cubic ZnTe(100) deposited on cubic Ca4Al6O13(100); r2SCAN+rVV10; work of separation per unit area 0.757 J m⁻²; minimum interfacial distance 1.93 Å; interfacial dipole energy 1.35 eV
cubic ZnTe(100) deposited on tetragonal SnO(001); r2SCAN+rVV10; work of separation per unit area 0.247 J m⁻²; minimum interfacial distance 2.86 Å; interfacial dipole energy 0.948 eV
P63/mmc Pm(0001) on P63mc BeO(11-20); r2SCAN+rVV10 (remark: this method failed a lab check: work of separation); work of separation per unit area 1.13 J m⁻²
Mo on top of ZnS(001); r2SCAN with HSE06 band edges (remark: this method failed a lab check: a barrier's change between two contacts on one III–V crystal; this method failed a lab check: a barrier's change between two nitrides or other such compounds on Si or Ge); n-type SBH 1.14 eV; p-type SBH 2.22 eV
tetragonal BiOI(001) deposited on hexagonal WSe2(0001); r2SCAN+rVV10 with HSE06 band edges; VBO (BiOI relative to WSe2) -1.74 eV; CBO (BiOI relative to WSe2) -1.14 eV
Mo0.5W0.5Te2 on HfS2; r2SCAN+rVV10 with HSE06 band edges (remark: unreliable, as it has next to no gap); CBO (Mo0.5W0.5Te2 relative to HfS2) 1.13 eV
orthorhombic SrSn(111) on a cubic Rb2S(110) substrate; r2SCAN+rVV10 with HSE06 band edges (remark: this method failed a lab check: a barrier's change between two metals on one substrate); n-type SBH 0.527 eV; p-type SBH 2.43 eV
TiSi2(021) (Cmcm) on a cubic Dy2O3(110) substrate; r2SCAN+rVV10 with HSE06 band edges (remark: this method failed a lab check: a barrier's change between two metals on one substrate; 4f levels left out); n-type SBH 1.39 eV; p-type SBH 4.10 eV
cubic LaTe(100) deposited on cubic V(100); r2SCAN+rVV10; work of separation per unit area 1.77 J m⁻²; minimum interfacial distance 2.69 Å; ΔΦ (LaTe relative to V) -1.16 eV
tetragonal CoPt(001) deposited on tetragonal YSi2(103); r2SCAN+rVV10; work of separation per unit area 4.07 J m⁻²; minimum interfacial distance 2.35 Å; ΔΦ (CoPt relative to YSi2) 0.959 eV
Os on top of InP(110); DFT (r2SCAN); energy per unit interface area 1.33 J m⁻²
C2/c GdNbO4(010) on R-3m Sb2Te3(0001); r2SCAN+rVV10; work of separation per unit area 0.332 J m⁻²; minimum interfacial distance 3.17 Å; interfacial dipole energy 0.139 eV